Calculated properties

Calculations on Nb2PtS4Se2 (P3m1) with rVV10 yield a frequency of the lowest Γ-point optical mode (negative values denote imaginary frequencies) of 23.46 cm⁻¹.

With DFT (PBEsol), we obtain for CuPdS₂ (Pmna) (on the lattice of PtCuS2) an electron-phonon coupling strength λ of 0.233 and an electronic MFP λe (T = 300 K) of 8.831 nm.

Calculations on Sr3As2 (P-3m1) with HSE06 hybrid DFT (remark: doubtful: it relaxed to a cell whose proportions differ from the given one's by over 8%) yield a cell volume per atom of 33.7 Å³ per atom.

With DFT (PBEsol), we obtain for TaVIr2O8 (Immm) (+1% biaxial strain in the (001) plane) a DOS within ~0.4 eV of EF of 0.404 states/eV per atom, a degree of spin polarisation around EF of 30.52 %, a maximum local spin moment of 0.903 μ_B, an elastic strain energy of 4.463 meV atom⁻¹ and a ⟨σ∥⟩ (tension positive) of 6.475 GPa.

Calculations on Al₂GaLuO₆ (R3m) with HISS yield a calculated band gap Eg of 5.69 eV.

With DFT (PBEsol), we obtain for Sr₂BaS₃ (P3̄m1) a cell volume per atom of 28.3 Å³ per atom.

With HSE06 hybrid DFT, we obtain for NbAgCu4 (F-43m) a cell volume per atom of 13.6 Å³ per atom.

With rSCAN, we obtain for Sc₂Si₃ (Imm2) (on the lattice of Y2Si3) a DOS within ~0.2 eV of EF of 0.382 states/eV per atom.